Simulation summary

Hg2CrO4 (#13)
functional: r2SCAN+rVV10
density: 7.00 g/cm³
energy above competing phases: 30 meV/atom
cohesive energy: 3.59 eV/atom

PtHg4 (Im-3m)
functional: PBE
density: 12.85 g/cm³
energy above competing phases: -80 meV/atom
cohesive energy: 1.37 eV/atom
states at Fermi level: 0.21 per eV per atom

LiBa3Pd6Ag2 (#166), spin-unpolarized
functional: r2SCAN
density: 8.37 g/cm³
cohesive energy: 3.65 eV/atom
states at Fermi level: 0.25 per eV per atom

MgO
functional: r2SCAN
density: 3.60 g/cm³
energy above competing phases: -1570 meV/atom
cohesive energy: 5.25 eV/atom
experiment: density 3570 kg/m³ (323 to 373 K), cohesive energy 1000 kJ/mol (not a direct heat of vaporisation)